| formula | symmetry | functional | remark | AgSb3Te4–AgBi3Te4 mixing energy (I4/mmm endmembers as reference) [meV atom⁻¹] |
|---|---|---|---|---|
| tetragonal AgBiSb2Te4 | I4/mmm | HISS | doubtful: the cell and its end members may not have kept one structure | 0.316 |